hybrid DFT (HSE06) gives the point defect Bi_Se (site 2 of 3) in Cd6S2Se3Te [Cm] (1 in 9) a calculated widest gap near the Fermi level of 0.718 eV, a calculated gap between filled and empty levels of 0.718 eV, a net spin moment of the cell of 1 μB and a largest spin moment on one atom of 0.318 μB.
r2SCAN-L gives the point defect Li_i^{0} in NiHgF6 [R-3] (32-atom cell) a net spin moment of the cell of 1 μB and a largest spin moment on one atom of 0.294 μB.
DFT-PBEsol gives the Ca2Cu3Ga (10-10) surface [P63/mmc] (4.6 Å film) a density of states within about 0.2 eV of the Fermi level of 0.638 states/eV per atom.
HSE12s gives the SrPdNiGa5 (010) surface [Imm2] (14.2 Å film) a density of states within about 0.2 eV of the Fermi level of 0.350 states/eV per atom.
DFT (r2SCAN) predicts that the point defect Sr_K in orthorhombic potassium metaniobate (1 in 6) has a lattice constant a of 4.000 Å, a lattice constant b of 5.659 Å, a lattice constant c of 5.662 Å, a mean distance from the doped site to its 12 nearest neighbours of 2.784 Å and a change in volume per atom of -1.504 %.
DFT (r2SCAN) predicts that Ir substituting for Ti in ramsdellite TiO2 [Pnma] (1 in 8) has a net spin moment of the cell of 1 μB and a largest spin moment on one atom of 0.523 μB.
MACE-MPA-0 (machine-learned potential) gives the point defect Cl_N in Ba3FeN3 [P63/m] (1 in 12) a substitution energy of -1.10 eV.
rev-vdW-DF2 gives a neutral Sr-on-Y antisite (site 3 of 3) in SrY3In4 [P4/mmm] (32-atom cell) a density of states within about 0.4 eV of the Fermi level of 0.621 states/eV per atom.
DFT-PBEsol gives a slab cut parallel to the (001) plane of SrMg2Ag (about 13 Å thick, with Cd for the outermost Mg) a work function of 3.62 eV.
HSE06+D3 gives YOCl [R-3m] a lattice constant a of 3.778 Å and a lattice constant c of 28.34 Å. In experiments on it, a = 3.776, c = 27.95 Å (trigonal, YOF type, single crystal).
BEEF-vdW gives the Ti2Sn (001) surface [I4/mmm] (9.0 Å film) a surface energy of 2.66 J/m2.
DFT (r2SCAN) gives the Fe2CoPt3 (001) surface [P2/m] (13.0 Å film) a work function of 4.97 eV.
PET-OMat-S (machine-learned potential) gives Sc3PdNi2 [P4/mmm] a shear modulus (Hill average) of 36.45 GPa, a Young's modulus (Hill average) of 98.02 GPa, an elastic constant C11 of 140.1 GPa, an elastic constant C12 of 81.28 GPa, an elastic constant C13 of 90.48 GPa and an elastic constant C33 of 141.5 GPa.
DFT-PBEsol predicts that MnCr3Pt12 [Im-3m] has a volume of 14.4 Å³/atom.
r2SCAN-L gives BV2 [P-3m1] a density of states within about 0.4 eV of the Fermi level of 0.729 states/eV per atom.
rev-vdW-DF2 gives the MnP-type palladium monosilicide (110) surface (5.8 Å film) a work function of 4.82 eV.
hybrid DFT (HSE06) gives the W4Ni9 (10-11) surface [R-3m] (3.9 Å film) (remark: doubtful: it includes the strain energy of another functional's geometry) a surface energy of 2.56 J/m2.
DFT (r2SCAN) gives MgB [R-3m] a density of states within about 0.2 eV of the Fermi level of 0.216 states/eV per atom and a mean Fermi velocity of 7.310 10⁵ m/s.
DFT (r2SCAN) gives SrPdGa2Si [C2] a lattice constant a of 6.018 Å, a lattice constant b of 10.70 Å, a lattice constant c of 4.210 Å, a density of 6.199 g/cm³, a mean distance to the nearest neighbour of 2.662 Å and a mean distance from Sr to its 16 nearest neighbours of 3.341 Å.
SCAN predicts that the point defect Ga_Ge in Nb2BGe [P63/mmc] (1 in 8) (remark: doubtful: it includes the strain energy of another functional's geometry) has a substitution energy of 0.30 eV.
PET-MAD-S 1.6 (machine-learned potential) predicts that CdPbP2 [I-42d] has an elastic constant C44 of 31.76 GPa, a highest zone-centre vibration of the computed cell of 300.9 cm⁻¹, a Poisson's ratio (Hill average) of 0.324, a longitudinal speed of sound in a polycrystal of 3.840 km/s, a transverse speed of sound in a polycrystal of 1.961 km/s and an elastic Debye temperature of 218.0 K.
DFT-PBEsol predicts that Cu2AlInO4 [P2/m] has a volume of 11.7 Å³/atom.
DFT (r2SCAN) predicts that the BaCuBSe3 (100) surface [C2/m] (5.1 Å film) has a surface energy of 0.35 J/m2.
r2SCAN+D3(BJ)-ATM predicts that the Cs3TaO4 (100) surface [I-42m] (6.1 Å film) has a surface energy of 0.24 J/m2.